1. Mn6N (C2/m): r2SCAN incompressibility 86 GPa
2. monoclinic Ag4CdFe2HfO8 (C2/m, monoclinic): r2SCAN incompressibility 131 GPa
3. Mg2Ni6Ga5 (Pm-3): r2SCAN incompressibility 138 GPa
4. monoclinic BaYAuSe3 (P2_1/m, monoclinic): r2SCAN+rVV10 incompressibility 49 GPa
5. tetragonal Co2TeBr2 (I-4m2, tetragonal): r2SCAN+rVV10 incompressibility 23 GPa
6. CuMnFeO4 (P4122): r2SCAN incompressibility 145 GPa
7. tetragonal Mn11Pd21 (P4/mmm, tetragonal): r2SCAN incompressibility 152 GPa
8. tetragonal Mn3RuSi (P4/nmm, tetragonal): r2SCAN incompressibility 115 GPa
9. tetragonal Y3HfPt4PbBi3 (P-42m, tetragonal): r2SCAN incompressibility 103 GPa
10. tetragonal Li2MgTiCu2Ga2 (P-4m2, tetragonal): PBEsol incompressibility 90 GPa
11. cubic Na4NbB3N6 (Im-3m, cubic): r2SCAN incompressibility 146 GPa
12. orthorhombic MgNiRuO4 (Imma, orthorhombic): r2SCAN+U incompressibility 170 GPa
13. YSc3O6 (P21/m): r2SCAN incompressibility 182 GPa
14. cubic MnAl4 (Im-3m, cubic): r2SCAN incompressibility 81 GPa
15. hexagonal Mn2Ga2O5 (P6_3/mmc, hexagonal): r2SCAN+U incompressibility 164 GPa
16. beta-TeO2 (Pbca): r2SCAN+D4 incompressibility 35 GPa; vs experiment: bulk modulus 51.3 GPa (orthorhombic)
17. InSb-IV (Cmcm, orthorhombic): r2SCAN+rVV10 incompressibility 43 GPa; vs experiment: InSb (F-43m): bulk modulus 46.7 GPa
18. orthorhombic NiTe2O5 (Pnma, orthorhombic): r2SCAN+U incompressibility 57 GPa
19. hexagonal TiMnSn4 (P6_222, hexagonal): r2SCAN incompressibility 67 GPa
20. orthorhombic Co3Cu5 (Pmmm, orthorhombic): r2SCAN incompressibility 177 GPa
21. rhombohedral Ac3MgAgAs4 (R3m, rhombohedral): r2SCAN+rVV10 incompressibility 66 GPa
22. orthorhombic CuZnO2 (Pnnm, orthorhombic): r2SCAN+U incompressibility 109 GPa
23. tetragonal KMn2AsTe (I4mm, tetragonal): r2SCAN+rVV10 incompressibility 28 GPa
24. B2 NiAl: r2SCAN incompressibility 178 GPa; vs experiment: bulk modulus 166 GPa